Calculated properties

We ran r2SCAN on B at the Σ5 (210)[001] symmetric tilt grain boundary in bcc W (one solute atom per 0.90 nm²) (remark: not checked against measurements; may depend strongly on the coverage; the fracture surfaces are metastable) and found that its ΔE$_{seg}$,FS of an interstitial solute from bulk W, no solute repositioning after cleavage (negative if bound) is -3.69 eV.
We ran r2SCAN with half a core hole on an O atom (neighbours Ga at 1.94 Å (which has 5 O), In at 2.10 Å (6 O), Ga at 2.13 Å (6 O), In at 2.14 Å (5 O)) in non-crystalline In-Ga oxide of metal composition In:Ga = 1:2 (lower-energy rearrangement of defect-free quenched sample 1, with a broadening of 1 eV, photon energies calibrated to the peak measured for ZnO) (remark: not checked against measurements; a learned potential made the glass) and found that its peak absorption cross section at the oxygen K edge (1st peak out of 2) is 0.76 Mb and its O K-edge absorption cross section at the 2nd of 2 peaks is 1.47 Mb.
When a free-standing (001) film of 6 cation layers cut from monoclinic (P21/c) ZrO2 (2×1 cell, bare, doped with 1 Al for Zr and 1 interstitial H per 54 Å² cell, dopants in the middle layers) is calculated with PBEsol on r2SCAN+rVV10 geometries (remark: not checked against measurements), the Al solution energy with α-Al2O3 and H$_{2}$O as reactants and monoclinic ZrO$_{2}$ as product is 0.762 eV per Al and the absolute change in vacuum-level offset upon doping is 0.06 eV.
We ran PBEsol on rescaled r2SCAN geometries on B trapped at a vacancy of Zr in ZrSi2 (Cmcm) (B next to 3 Si and 1 Zr, host Si displaced off the lattice sites) (remark: not checked against measurements) and found that its binding energy of interstitial boron to the vacancy excluding ZPE (positive for attraction) is 1.55 eV and its zero-point-corrected vacancy binding energy E$_{bind}$ of interstitial B (ZPE from r2SCAN, positive when binding is favorable) is 1.55 eV.
When the cleavage of the Si-N bond in SiF$_{3}$-NHSiH$_{3}$ (a Si3N4 model cluster) by aqueous F⁻ (with 2 extra explicit water molecules and 1 M etchant, via an associative route) is calculated with ωB97M-V/SMD//B3LYP-D4 (remark: this method missed its lab check), the relative Gibbs energy of TS4 (Si-N bond breaking, 25 °C, separated reactants set to zero) is -51.2 kJ mol⁻¹ and the product-complex free energy at 25 °C, referenced to the free reactants is -67.1 kJ mol⁻¹.
We ran PBEsol on r2SCAN geometries on interstitial H (1.6 Å into the amorphous HfO2 from the electrode's outer plane; nearest its centre are H at 0.0 Å, Ti at 1.8 Å and Hf at 2.0 Å) in a stack of a-HfO$_{2}$ between two TiN(001) contacts (remark: atoms' shifts narrowly missed their lab check; one small model of the interface; the stack has a lower, rebuilt form; includes a wider rearrangement of the stack; atoms move off their sites) and found that its N 1s ΔBE due to the defect (initial state, single atom, r = 2.6 Å from the defect centre) is -0.09 eV, its O 1s ΔBE due to the defect (initial state, single atom, r = 2.8 Å from the defect centre) is 0.10 eV, its N 1s ΔBE due to the defect (initial state, single atom, r = 2.9 Å from the defect centre) is 0.04 eV, its O 1s ΔBE due to the defect (initial state, single atom, r = 3.0 Å from the defect centre) is -0.12 eV, its O 1s ΔBE due to the defect (initial state, single atom, r = 3.1 Å from the defect centre) is 0.14 eV and its Ti 2p ΔBE due to the defect (initial state, single atom, r = 3.1 Å from the defect centre) is 0.03 eV.
We ran one-shot HSE06 on r2SCAN+rVV10 orbitals and geometries on a free-standing (0001) film of 4 cation layers cut from hexagonal (P-3m1) La2O3 (indexed on a 3.9 × 3.9 × 6.1 Å cell, 2×2 cell, with 3 NH3 taken up on each face per 53 Å² cell) (remark: not checked against measurements; sensitive to the arrangement of H) and found that its shift in bulk-based ionization potential from the bare-slab value (averaged over both surfaces) is -1.81 eV.
We ran r2SCAN with half a core hole on an O atom (neighbours Ga at 1.88 Å (which has 4 O), Ga at 1.90 Å (4 O), Ga at 1.92 Å (5 O)) in amorphous Ga-Zn oxide (Ga:Zn = 2:1) (defect-free, quenched sample 6, 1 eV broadening, energy scale calibrated to ZnO's measured peak) (remark: not checked against measurements; a learned potential made the glass) and found that its peak absorption cross section at the oxygen K edge (1st peak out of 2) is 1.27 Mb and its O K-edge absorption cross section at the 2nd of 2 peaks is 0.99 Mb.
We ran binary-encounter-Bethe (BEB) theory on G0W0 levels//ωB97X-D3(BJ) on gaseous GaH2Br (name: bromodihydridogallium) (remark: not checked against measurements) and found that its total electron ionization cross section at 100 eV is 7.78 Å², its total electron ionization cross section at 200 eV is 6.10 Å², its total electron ionization cross section at 500 eV is 3.69 Å² and its total electron ionization cross section at 1000 eV is 2.31 Å².
When Pt(CH3)3Cp adsorbed on Si-terminated PtSi(011) (axes b < a < c) precovered with 5.7 Cl per nm² (surface cell area 1.58 nm²) is calculated with r2SCAN+rVV10//rev-vdW-DF2 (remark: the same calculation in rev-vdW-DF2 missed its lab check on clean surfaces), the formation energy (against Pt(CH3)3Cp(g)) is -0.49 eV.
We ran r2SCAN+rVV10 on the etch step I(g) → I (on its neighbour Si and a further Si), with the surface's Si-Si parted (the first reaction of I• near the Si-Si back bond of (*Si)2(*SiH)SiI) on mono-H-terminated Si(100)-(2×1) (one H bonded to each dimer atom) (1.18 nm² surface cell) (remark: the gas has taken charge in one state, which semilocal DFT tends to put too low; the saddle may be that of another motion) and found that its zero-point energy correction to the activation barrier, relative to the adsorbed state is -0.02 eV.
When a Cr-on-Hf substitution (CrHf) in HfZrO$_{4}$ (hafnium zirconate) (No. 7) (polar orthorhombic phase, Hf and Zr in alternate (001) planes, charge -1, spin 3/2, about C1 symmetry, nucleus: Cr with 6 O at 1.94 to 2.21 Å, part of the defect and with the most spin) is calculated with HSE06, the local spin population from Voronoi analysis is 2.893 electrons, the spin-up minus spin-down s occupation in the atom's PAW sphere is 0.024 electrons, the l = 1 component of the spin population in the atom's PAW sphere is 0.025 electrons and the d-orbital spin population in the atom's PAW sphere is 2.843 electrons.
When an In atom (with a share of the trapped electrons; neighbours O at 2.08, 2.18 and 2.24 Å; nearest metal In at 2.97 Å; 1.56 Å from the defect) at an O vacancy (charge 0; the missing O was bonded to 3 In; nearest metals In at 1.6 Å, In at 2.2 Å, In at 2.6 Å, In at 2.8 Å and Ga at 3.0 Å) in non-crystalline In-Ga oxide of metal composition In:Ga = 3:1 is calculated with r2SCAN (remark: such values missed their lab check, which had only other elements; a learned potential made the glass), the indium-115 quadrupolar coupling C_Q is -290 MHz and the quadrupolar asymmetry parameter η$_{Q}$ is 0.45.
We ran binary-encounter-Bethe (BEB) theory on G0W0 levels//ωB97X-D3(BJ) on gaseous TaCl2Br3 (name: tribromodichlorotantalum) (remark: not checked against measurements) and found that its total electron ionization cross section at 100 eV is 22.4 Å², its total electron ionization cross section at 200 eV is 17.0 Å², its total electron ionization cross section at 500 eV is 9.60 Å² and its total electron ionization cross section at 1000 eV is 5.73 Å².
We ran DD-PBE0 on HSE06 geometries on a pair made of a Lu-on-Hf substitution and a Sn-on-Hf substitution (LuHf–SnHf) in baddeleyite-type hafnium(IV) oxide (charge +1, spin 1, about C1 symmetry, nucleus: O with 3 Hf at 2.03 to 2.16 Å, 2.79 Å from the atom with the most spin) and found that its isotropic part of the ¹⁷O hyperfine tensor is -3.53 MHz, its ¹⁷O dipolar hyperfine coupling T (A∥ = a$_{iso}$ + 2T) is -4.51 MHz, its oxygen-17 quadrupole coupling constant (QCC) is -1.23 MHz and its local spin population from Voronoi analysis is 0.051 electrons.
When extra C atom at an interstitial site near the amorphous Al$_{2}$O$_{3}$/amorphous InGa$_{3}$Zn$_{2}$O$_{8}$ interface (0.8 Å into the amorphous InGa3Zn2O8 from interface 2, bonded to 1 Ga + 2 O at charge +2, bonded to 1 Ga + 1 In + 1 O at charge 0, Fermi level at the VBM of amorphous InGa3Zn2O8, against graphite) is calculated with HSE06 (remark: one site in one model; not checked against measurements), the formation energy (q = +1) is 0.35 eV and the formation energy (q = 0) is 3.29 eV.
When an ordered monolayer of the sulfonic acid C4H10O3S (R-SO3H → RSO3* + ½ H2, R = butyl) on bare Al(111) substrate (3.63 molecules per square nanometre, with 1 in the computational cell) is calculated with r2SCAN+rVV10 on rev-vdW-DF2 geometries (remark: not checked against measurements), the work function of the unfunctionalized surface is 4.17 eV.
We ran rev-vdW-DF2 on the reaction Ru(cymene)(chd)* → Ru(chd)* + cymene* on Ru(0001) precovered with 3.8 NH per nm² (1.59 nm² cell, chd: 1,3-cyclohexadiene, cymene: p-cymene) (remark: this method missed its lab check on clean surfaces' barriers; DFT didn't follow the whole path; the saddle is mainly another motion than the bond's breaking) and found that its activation energy from the adsorbed reactant is 1.04 eV.
When the reaction SiClOCH(CH3)2* → CH3CH(CH3)O* + SiCl* on Si/Ti-terminated Ti5Si3(0001) is calculated with harmonic transition-state theory on r2SCAN+rVV10//rev-vdW-DF2 (remark: the same calculation in rev-vdW-DF2 missed its lab check on barriers; run without spin, with rev-vdW-DF2's change with spin added; the program warned about an electronic state; the barrier may be too low, as DFT didn't follow the whole path), the log10(k$_{f}$/s⁻¹) at 200 °C is 5.9, the log10(k$_{f}$/s⁻¹) at 300 °C is 7.2, the log10(k$_{f}$/s⁻¹) at 400 °C is 8.1 and the lg(k$_{rev}$/s⁻¹) at 300 °C, site-normalised, unit coverages is 0.7.
When ordered Sc-for-Ga substitution (1 per 8 Ga sites) in GaN (gallium mononitride) (No. 186) (wurtzite, charge-neutral Ga$_{7}$ScN$_{8}$ supercell, space group P3m1) is calculated with r2SCAN, the average cell edge a reduced to the host unit cell is 3.229 Å and the mean cell parameter c, normalised to the host cell is 5.217 Å.
When an In atom (bonded to 5 O and 1 H; to 5 O without the defect; 1.55 Å from the defect) at an O vacancy holding one H (charge +1; as H on metal; the missing O was bonded to 1 In and 2 Ga; nearest metals In at 1.6 Å, Ga at 1.9 Å, Ga at 3.2 Å, In at 3.2 Å and Ga at 3.3 Å) in non-crystalline In-Ga oxide of metal composition In:Ga = 2:1 is calculated with r2SCAN (remark: not checked against measurements; a learned potential made the glass; includes a lasting rearrangement of the glass; without the cell's charged background, about 0.2 eV higher per unit of positive charge; with the core hole its sign may differ), the In 1s binding energy shift without final-state effects, relative to the In average in the defect-free film is 0.74 eV and the initial-state contribution to the In 1s binding energy shift, referenced to the same atom with no defect present is 0.36 eV.
We ran PBEsol on a supported Nb_2 cluster on NH$_{2}$- and NH-covered β-Si$_{3}$N$_{4}$(10$\bar{1}$0) (4.5 and 4.5 per nm², respectively) (putative global minimum, unreacted with the surface) (remark: the same calculation in r2SCAN+rVV10 missed its lab check; may include a change of the surface itself; rests on an intact structure that is metastable against reacting with the surface) and found that its island binding energy per atom with respect to well-separated adatoms (> 0 if bound) is 1.92 eV, its single-atom removal energy, referenced to an isolated adatom on the surface is 3.85 eV and its energy per atom above the bulk-metal reference is 3.90 eV.
We ran r2SCAN ΔSCF on r2SCAN+rVV10 geometries on an O atom (in C6H18N3O3Zr; bonded to H and O; donating an H bond to O) of the adsorbed product of the step O-Zr(NMe2)3* + O3 → O-Zr(NMe2)2(NMeCH2-OOOH)* (earlier: Zr(NMe2)4 binds at O-H and loses NMe2 as HNMe2) on α-cristobalite SiO2(101) with 4.9 single silanols per nm² (coverage 0.61 per nm²) (remark: its lab check passed, but had no case like this; the product may have lower forms) and found that its initial-state O 1s chemical shift referenced to the substrate signal is 1.56 eV.
When the band of the scissor of SiH2 bonded to two O (one mode per cell) at the reacting site after the step O-SiH2(NHtBu)* + H2O → O-SiH2(OH)* + tBuNH2 (earlier: SiH2(NHtBu)2 binds at O-H and loses NHtBu as tBuNH2) on a-InGaZnO$_{4}$ surface at a coverage of 6.9 OH/nm² (cell area 1.2 nm²) is calculated with rev-vdW-DF2 (remark: such values missed their lab check in r2SCAN+rVV10; one small patch, and a learned potential made the glass; the product may have lower forms), the wave number (harmonic) is 935 cm⁻¹.